Computed values

Compound; Space group; Case; Functional; Result
cubic Ce3 Ni6 Si2; Im-3m, no. 229; (110) face; r2SCAN; "r2SCAN-calculated hydrogen adsorption energy ΔE_H -0.98 eV; r2SCAN-calculated sulfur adsorption energy ΔE_S -3.20 eV; r²SCAN adsorption energy difference ΔE_H* − ΔE_S* 2.23 eV"
orthorhombic Gd1 Ni2 Sn1; Pmma, no. 51; (010) face, slab: large; r2SCAN; r2SCAN-calculated hydrogen adsorption energy ΔE_H -0.435 eV